Computed values

SevenNet-0 (machine-learned potential) predicts that SmYO2Br2 [Imma, no. 74] (remark: doubtful: it relaxed to a cell whose proportions differ from the given one's by over 8%) has a bulk modulus of 23 GPa. DFT (r2SCAN) predicts that ZrCo3Al2 [P4/mmm, no. 123] (remark: without LO-TO splitting) has a highest zone-center phonon frequency of 391 cm-1. DFT (r2SCAN) predicts that Ti4C [Pm-3m, no. 221] has a volume of 15 Å³/atom. hybrid DFT (HSE06) gives K2Li2SeTe [P4mm] a formation energy of -1.3 eV/atom. v2-sregTM predicts that SrZrPd2 [P4/mmm, no. 123] has a theoretical band gap of 0.0 eV. PET-OMAD-S (machine-learned potential) gives Pb6SSe3Te2 [C2/m] (remark: without LO-TO splitting) a highest zone-center phonon frequency of 155 cm-1. DD-r²SCANH gives rock-salt SrO [Fm-3m] (+0.8% biaxial strain in the (001) plane) a theoretical smallest direct gap of 6.202 eV. When unstrained SrO (NaCl type, Fm-3m) is measured, the smallest direct gap is 5.79 eV (single crystal, 2 K, direct gap at X point). rev-vdW-DF2 predicts that CaPdTe [P-6m2, no. 187] has a volume of 25 Å³/atom. DFT (r2SCAN) gives InAl5N4As2 [R3, no. 146] (biaxially strained by +1.6% in the (0001) plane) a static dielectric constant of 13. hybrid DFT (HSE06) predicts that Ba2ZrNbO6 [Fm-3m] (remark: doubtful: it includes the strain energy of another functional's geometry) has a formation energy of -3.1 eV/atom. DFT (PBEsol) gives La3RuSb [Pm-3m, no. 221] an elastic Debye temperature of 198.7 K. DFT (r2SCAN) predicts that RuCuIr2 [Fm-3m, no. 225] has a density of states within about 0.2 eV of the Fermi level of 0.643 states/eV per atom, a mean Fermi velocity of 3.237 10⁵ m/s, a spin polarisation near the Fermi level of 43.93 % and a largest spin moment on one atom of 1.804 μB. DFT (PBEsol) predicts that GaAl2As3 [C2221, no. 20] has a theoretical band gap of 1.3 eV. DFT (r2SCAN) predicts that LuNi4In [F-43m] has a formation energy of -0.4 eV/atom. DFT (r2SCAN) predicts that wurtzite CdSe (biaxially strained by +1.6% in the (11-20) plane) has a lattice constant a of 4.377 Å, a lattice constant c of 7.198 Å, a density of 5.413 g/cm³, a mean distance to the nearest neighbour of 2.667 Å, a shortest distance from Cd to its first shell of neighbours of 2.667 Å and a longest distance from Cd to its first shell of neighbours of 2.681 Å. As measured, unstrained CdSe (cadmoselite, wurtzite type, P63mc) has a density of 5.66 g/cm³ (X-ray density). As measured, unstrained CdSe (hexagonal, point group 6mm, P63mc) has a = 4.3 Å (single crystal). DFT (PBEsol) predicts that CaPb2F6 [Immm, no. 71] (same cell size and shape as SrPb2F6) has a static dielectric constant of 28.